{"compound": "orthorhombic Au1 F2", "space_group": "Cmce", "system": "gold-site copper, 1 in 8", "method": "PET-OMat-S (machine-learned potential)", "remark": "doubtful: it includes the strain energy of another functional's geometry", "substitution energy E_sub [eV]": -1.7}
{"compound": "trigonal Pt2 S3 Se1", "space_group": "P-3m1", "method": "r2SCAN+rVV10", "remark": "doubtful: it includes the strain energy of another functional's geometry", "mixing energy relative to PtSe2 and PtS2 in the P-3m1 structure [meV/atom]": 2.873}